DFT results

amorphous InGaZnO4 of low density (4.75 g/cm³), metal with a share of the trapped electrons at an O vacancy (charge 0) by LAK ΔSCF on r2SCAN geometries (remark: not checked against measurements; a learned potential made the glass; most sites include a lasting rearrangement of the glass) -> site-averaged Zn 2p CLS (7 Zn sites, site BE minus mean Zn BE in the defect-free film) -0.06 eV, Zn 2p BE shift vs. the defect-free film's Zn mean (lowest of 7 Zn sites) -0.78 eV, ΔBE(Zn 2p) relative to the Zn mean in the defect-free film (max of 7 Zn sites) 0.48 eV, 1σ scatter in ΔE_B(Zn 2p) over 7 sites where the atom is Zn 0.43 eV, mean Zn 2p core-level binding-energy shift over the 4 sites bonded to 2 O (relative to the Zn mean in the defect-free film) 0.17 eV, mean Zn 2p core-level binding-energy shift over the 3 sites bonded to 3 O (relative to the Zn mean in the defect-free film) -0.38 eV